DFT results

According to r2SCAN, CaMgCu2As2 (space group P-3m1) has a formation energy from the elements of -0.7 eV per atom.
According to r2SCAN, Ba7B38O6 (space group R-3) has a formation energy from the elements of -0.9 eV per atom.
According to r2SCAN+U, GaVF3 (space group Imma) has a max. atomic moment of 2.25 μ_B, a μ_0M of 0.00 T and a ferromagnetic stabilization energy relative to the lowest competing magnetic order of -21 meV per magnetic atom.
At the r2SCAN+DMFT at 600 K with a fixed double counting level, V2Cr2GaAl (space group P3m1) (double counting: fixed, bands: r2scan, kelvin: 600) shows a magnetic-ion contribution to the states at the poorer edge of the DMFT gap (0 if there is no gap or a wide band sets it) of 0.00 %.
At the r2SCAN+rVV10 level, AgAsSe3 (space group P21/c) shows a magnetization M of 0.0 Bohr magnetons per atom.
At the r2SCAN level, Co2Hf2NbN5 (space group P63/mmc) shows a volume of 11 Å3/atom.
At the r2SCAN+rVV10 level, WSi2O7 (space group P21) shows a formation energy from the elements of -2.7 eV per atom.
At the r2SCAN+U level, MnFe3F10 (space group C2/m) shows a magnetization M of 0.0 Bohr magnetons per atom.
According to r2SCAN, HfMn4P2 (space group P42/mnm) has a modulus of elasticity in shear of 87 GPa and a Young's modulus E of 213 GPa.
According to r2SCAN, FeCoAl3 (space group I4mm) (remark: the magnetic order is undecided) has a max. atomic moment of 0.67 μ_B, a μ_0M of 0.00 T, a spin polarization ratio at the Fermi energy (absolute value) of 0.00 % and a ferromagnetic stabilization energy relative to the lowest competing magnetic order of -3 meV per magnetic atom.
At the r2SCAN level, RaRhCuH6 (space group Pmmn) shows a calculated band-gap energy of 0.7 eV.
According to r2SCAN+rVV10, Ag2CdSnTe4 (space group I-42m) has a magnetization M of 0.0 Bohr magnetons per atom.
At the the RPA on formation and cohesion (on r2SCAN's orbitals) level, MgScHfTiO6 (space group R3) (remark: from hcp Ti) shows an E_f (RPA) of -3.42 eV per atom.
At the HSE06 level, BaGd2PdO5 (space group P4/mbm) shows a calculated min. direct gap of 4.08 eV.
At the r2SCAN+rVV10 level, CoScVS4 (space group C2/m) shows a calculated min. direct gap of 0.51 eV.
According to r2SCAN, MgFe3Al2 (space group P-3m1) (treated as non-magnetic) has a formation energy from the elements of 0.4 eV per atom.
According to r2SCAN, BaLaSbO5 (space group P212121) has a volume of 15 Å3/atom.
According to r2SCAN, Sr3RuO5 (space group Immm) has a max. atomic moment of 1.08 μ_B, a μ_0M of 0.00 T, a spin polarization ratio at the Fermi energy (absolute value) of 0.00 % and a ferromagnetic stabilization energy relative to the lowest competing magnetic order of -9 meV per magnetic atom.
At the r2SCAN+rVV10 level, P2Se5 (space group P-1) (no spin) shows a D_calc of 4.00 g/cm³ and a crystal binding energy relative to isolated atoms of 2.93 eV per atom.
According to r2SCAN, Cu5Si2S (space group Cmcm) has a volume of 14 Å3/atom.
In experiments on CsAu (CsCl type, Pm-3m), the density is 7.065 g/cm³. According to r2SCAN, CsAu (space group P63/mmc) has a D_calc of 4.57 g/cm³, a signed distance to the hull of all other phases (positive above) of 130 meV atom⁻¹ and a crystal binding energy relative to isolated atoms of 2.28 eV per atom.
At the r2SCAN level, CuSc3O6 (space group Pbam) shows a formation energy from the elements of -3.0 eV per atom.
According to r2SCAN, ZnNbF6 (space group Cmmm) has a volume of 13 Å3/atom.
At the r2SCAN level, MgZr2CN2 (space group R3m) shows a magnetization M of 0.0 Bohr magnetons per atom.
At the derived from G₀W₀@HSE06 level, Na11BiSn4O16 (space group P2) (start: HSE06) shows a ΔE_g (G₀W₀ − HSE06) of 1.39 eV.
At the r2SCAN+rVV10 level, MgSi7As2 (space group I-4m2) shows a modulus of elasticity in shear of 47 GPa and a Young's modulus E of 120 GPa.
At the r2SCAN+rVV10 level, NbCO4 (space group P21/c) shows a volume of 14 Å3/atom.
At the r2SCAN+rVV10 level, LaAgSb2O5 (space group P422) shows a D_calc of 5.85 g/cm³, a signed distance to the hull of all other phases (positive above) of 210 meV atom⁻¹ and a crystal binding energy relative to isolated atoms of 4.86 eV per atom.
At the r2SCAN level, Sr2Pd6Cu (space group R-3m) shows a formation energy from the elements of -0.4 eV per atom.
According to PBEsol, MoCrC2 (space group Pmm2) has a volume of 9 Å3/atom.
At the r2SCAN+rVV10 level, GeIr2O7 (space group P21/c) shows a D_calc of 8.93 g/cm³, a signed distance to the hull of all other phases (positive above) of 51 meV atom⁻¹, a crystal binding energy relative to isolated atoms of 5.04 eV per atom and a D(E_F) of 0.26 per eV per atom.
According to HSE06, MgBe(SeO4)2 (space group P-4) has a calculated band-gap energy of 6.3 eV.